1. Ag$_{2}$Pd$_{2}$Lu (space group #65): DFT-r2SCAN computed bandgap 0.00 eV
2. SnRaO$_{3}$ (space group #221): DFT-HSE06 computed bandgap 2.17 eV
3. Ti$_{2}$GaLiO$_{6}$ (space group #8): DFT-r2SCAN computed bandgap 2.87 eV
4. TlBiTe2 (space group R3m): HSE06+D3 computed bandgap 0.61 eV
5. GaIn$_{8}$Ag$_{3}$ (space group #5): DFT-PBEsol computed bandgap 0.00 eV
6. Ta$_{3}$Al$_{2}$CoO$_{6}$F$_{12}$ (space group #147), NM calculation: r²SCAN+rVV10 computed bandgap 2.16 eV
7. CuLaO$_{2}$ (space group #194): DFT-HSE06 computed bandgap 3.82 eV
8. Ga$_{4}$HgAs$_{4}$Te (space group #1): r²SCAN+rVV10 computed bandgap 0.49 eV
9. Os$_{3}$Ru$_{5}$Mg$_{8}$B$_{32}$ (space group #25): DFT-HSE06 computed bandgap 0.00 eV
10. tetragonal SiS$_{2}$, start: r²SCAN: GW (G0W0@r²SCAN) computed bandgap 4.67 eV
11. NF$_{3}$ (space group #62): HSE06+D3 computed bandgap 9.40 eV
12. SF$_{7}$B (space group #195): DFT-HSE06 computed bandgap 7.72 eV
13. BeCaP$_{2}$ (space group #11), NM calculation: DFT-r2SCAN computed bandgap 0.20 eV
14. TaCuLi2Se4 (space group No. 111): DFT-HSE06 computed bandgap 2.82 eV
15. ZnC$_{2}$ (space group #136): G0W0 with spin-orbit coupling computed bandgap 4.58 eV
16. Mg$_{3}$YbBaF$_{10}$ (space group #14): DFT-r2SCAN computed bandgap 0.79 eV